First-principles data

Task: estimate the DFT (LDA) result for intermetallic Pd$_2$AgSn [P4/mmm] (lattice parameters set to Au$_2$AgSn values).
Answer: mean density of states in a window of roughly ±0.2 eV centred on E$_F$ 0.421 states/eV per atom

Q: What does r2SCAN+SOC give for face-centered cubic Au?
A: The mean density of states in a window of roughly ±0.2 eV centred on E$_F$ is 0.282 states/eV per atom and the mean magnitude of the group velocity on the Fermi surface is 13.60 10⁵ m/s.

Task: estimate the r2SCAN+SOC result for calcium gold silicide (CaAu$_2$Si$_2$) [I4/mmm].
Answer: mean density of states in a window of roughly ±0.2 eV centred on E$_F$ 0.262 states/eV per atom

Q: What does DFT (LDA) give for Si$_3$C [P-4m2] (biaxially strained by +1.6% in the (001) plane, cell otherwise fixed)?
A: The mean density of states in a window of roughly ±0.2 eV centred on E$_F$ is 0.106 states/eV per atom.

Task: estimate the DFT-r2SCAN result for intermetallic NbRhCu$_4$ [F-43m].
Answer: mean density of states in a window of roughly ±0.2 eV centred on E$_F$ 0.292 states/eV per atom

Q: What does DFT (LDA) give for intermetallic TiRhSn [P6$_3$/mmc] (lattice parameters set to TiRhGe values)?
A: The mean density of states in a window of roughly ±0.2 eV centred on E$_F$ is 0.632 states/eV per atom.

Task: estimate the DFT-r2SCAN result for intermetallic Ca$_2$Co$_3$Cu [R-3m].
Answer: mean density of states in a window of roughly ±0.2 eV centred on E$_F$ 0.609 states/eV per atom, spin polarization ratio near the Fermi energy -52.72 % and highest spin magnetic moment among all atomic sites 1.603 Bohr magnetons

Task: estimate the r2SCAN+SOC result for intermetallic SrCaAg$_2$Ga$_2$ [P-3m1].
Answer: mean density of states in a window of roughly ±0.2 eV centred on E$_F$ 0.615 states/eV per atom